Task: estimate the PBE result for NbTaLi2O6 (space group R-3, No. 148) (under biaxial strain of +1.5% in the (0001) plane).
Answer: cell length a 5.288 Å, unit-cell parameter c 13.71 Å, density 5.757 g/cc, nearest-neighbor distance averaged over all atoms 2.012 Å, shortest Ta–neighbor distance in the first coordination shell 2.004 Å and largest Ta–ligand distance in the first coordination shell 2.004 Å

Task: estimate the PBE+U result for In2CrO5 (space group Cmcm).
Answer: cell length a 3.930 Å, unit-cell edge length b 10.74 Å and unit-cell parameter c 10.26 Å

Task: estimate the PBEsol result for Ti2HfSi3 (space group Cmmm, No. 65) (at a pressure of 12 GPa).
Answer: cell length a 3.634 Å, unit-cell edge length b 4.119 Å, unit-cell parameter c 11.21 Å, density 7.096 g/cc, nearest-neighbor distance averaged over all atoms 2.583 Å and shortest Ti–neighbor distance in the first coordination shell 2.560 Å

Q: What does PBEsol give for TiHfMgSrO6 (space group F-43m, No. 216)?
A: The cell length a is 7.907 Å, the density is 5.835 g/cc, the nearest-neighbor distance averaged over all atoms is 2.110 Å, the shortest O–neighbor distance in the first coordination shell is 1.926 Å and the largest O–ligand distance in the first coordination shell is 2.028 Å.

Q: What does PBE give for CoMnPr (space group Ima2, No. 46) (under biaxial strain of +2.4% in the (001) plane)?
A: The cell length a is 5.468 Å, the unit-cell edge length b is 7.523 Å, the unit-cell parameter c is 4.668 Å, the density is 8.814 g/cc, the nearest-neighbor distance averaged over all atoms is 2.594 Å and the shortest Mn–neighbor distance in the first coordination shell is 2.333 Å.

Task: estimate the PBE result for WVTiGe6 (space group P2, No. 3) ([010] axis strained uniaxially by -1.2%).
Answer: cell length a 4.893 Å, unit-cell edge length b 6.620 Å, unit-cell parameter c 4.904 Å, density 8.658 g/cc, nearest-neighbor distance averaged over all atoms 2.606 Å and shortest Ti–neighbor distance in the first coordination shell 2.632 Å

Task: estimate the rev-vdW-DF2 result for WMo3Se2Te6 (space group Pm) (-1% biaxial strain in the (001) plane).
Answer: cell length a 5.955 Å, unit-cell edge length b 3.443 Å, unit-cell parameter c 13.96 Å, density 8.093 g/cc, nearest-neighbor distance averaged over all atoms 2.633 Å and shortest Se–neighbor distance in the first coordination shell 2.538 Å

Task: estimate the r2SCAN result for AgLiCl2 (space group R-3m, No. 166) ([0001] axis strained uniaxially by -2%).
Answer: cell length a 3.781 Å, unit-cell parameter c 18.56 Å, density 4.027 g/cc, nearest-neighbor distance averaged over all atoms 2.637 Å, shortest Ag–neighbor distance in the first coordination shell 2.759 Å and largest Ag–ligand distance in the first coordination shell 2.759 Å

Q: What does PBEsol give for Ga3Al2Sb3Bi2 (space group R3m, No. 160) (under biaxial strain of +1% in the (0001) plane)?
A: The cell length a is 4.437 Å, the unit-cell parameter c is 53.51 Å, the density is 5.715 g/cc, the nearest-neighbor distance averaged over all atoms is 2.685 Å, the shortest Ga–neighbor distance in the first coordination shell is 2.654 Å and the largest Ga–ligand distance in the first coordination shell is 2.736 Å.

Task: estimate the PBE result for ErTiFe8Co3 (space group Imm2).
Answer: cell length a 4.701 Å, unit-cell edge length b 8.393 Å and unit-cell parameter c 8.409 Å

Task: estimate the PBEsol result for Ca2Ge (space group P63/mmc, No. 194).
Answer: cell length a 5.066 Å, unit-cell parameter c 6.919 Å, density 3.300 g/cc and nearest-neighbor distance averaged over all atoms 3.082 Å

Q: What does PBEsol give for Ni4SiGe3 (space group Pm, No. 6) (under biaxial strain of -0.8% in the (100) plane)?
A: The cell length a is 5.301 Å, the unit-cell edge length b is 3.405 Å, the unit-cell parameter c is 5.629 Å, the density is 7.856 g/cc, the nearest-neighbor distance averaged over all atoms is 2.307 Å and the shortest Si–neighbor distance in the first coordination shell is 2.257 Å.